Compound, Symmetry, Method, Optical dielectric constant calculated with r2SCAN
Cs₂AgAu, "Fm-3m, No. 225", r2SCAN meta-GGA, 7.31
Li₃CuO₃, "P4₂/mnm, No. 136", r2SCAN meta-GGA, 4.51